First-principles data

Formula  System  Method  Remark  C-O bond length in the transition state (breaking bond) [Å]  ν‡ (magnitude of the imaginary frequency, fixed slab) [cm^-1]  net adsorbate charge at the transition state from Bader analysis [e]  ZPE correction to Ea,fwd [eV]
the reaction CH3OH* → CH3* + OH* on Ir(111) precovered with 7.8 CO per nm²  1.03 nm² cell  rev-vdW-DF2  the layer rearranges into a higher form than its reference, and a lower one may exist; a lower path, on which other bonds change too, may exist  2.26  471  -0.16  -0.13
loss of one O atom from adsorbed HCHO to the surface, forming CH2* and O*, on Al-terminated NiAl(100)  -  rev-vdW-DF2  -  2.17  319  -2.10  -0.09